Calculated properties

1. Hg2Mg2S3Se (R3m, rhombohedral), -3% (11-20) biaxial strain: hybrid DFT (HSE06) (remark: without LO-TO splitting) top optical phonon 376 cm⁻¹
2. NiPdP (P-62m, hexagonal): SevenNet-0 (machine-learned potential) (remark: without LO-TO splitting) top optical phonon 289 cm⁻¹